DFT-HSE06 run on WIrO₅ (Amm2) finished: density of states within about 0.4 eV of the Fermi level = 0.196 states/eV per atom
rev-vdW-DF2 run on AlGa₂Sr (Pnma), Sn on the Al site (Sn_{Al}), 1-in-8 replacement finished: density of states within about 0.4 eV of the Fermi level = 0.297 states/eV per atom
MS0 run on Cu₂AgNi (P4/mmm) finished: density of states within about 0.4 eV of the Fermi level = 0.675 states/eV per atom
DFT-r2SCAN run on SnVS₂Se₂ (P3̄m1), Sb on the Sn site (Sb_{Sn}), 1-in-4 replacement finished: density of states within about 0.4 eV of the Fermi level = 0.398 states/eV per atom, spin polarisation near the Fermi level = 66.07 %, net spin moment of the cell = 4.427 μB, largest spin moment on one atom = 1.411 μB
DFT-r2SCAN run on delafossite CoPdO₂ (R3̄m), Cd on the Co site (Cd_{Co}), 1-in-7 replacement (remark: doubtful) finished: density of states within about 0.4 eV of the Fermi level = 0.380 states/eV per atom
rVV10 run on MoNbSeTe₃ (P3m1) finished: density of states within about 0.4 eV of the Fermi level = 0.535 states/eV per atom, spin polarisation near the Fermi level = -5.36 %, largest spin moment on one atom = 0.351 μB
DFT-HSE06 run on AlGa₂InIrCa (Pmma) finished: density of states within about 0.4 eV of the Fermi level = 0.223 states/eV per atom
DFT-PBEsol run on NaCl-type hafnium carbide, Br on the C site (Br_{C}), 1-in-16 replacement finished: density of states within about 0.4 eV of the Fermi level = 0.213 states/eV per atom